Computed values

Formula; Space group; Case; Method; Remark; Vertical optical emission energy, conduction band to defect, charge 0 before capture [eV]; E_abs for electron photoemission to the conduction band from q = -1 (vertical) [eV]; Vertical transition energy for radiative hole capture, initial charge state -1 [eV]; Franck-Condon photoionization energy for hole release from charge 0 [eV]
beta-Si3N4; P63/m; Al on Si's site next to C on Si's site, net spin 1 μB at charge 0 and 0 μB at charge -1, in a metastable form at charge 0; HISS; such values missed their lab check; 4.23; 6.24; 0.38; 2.39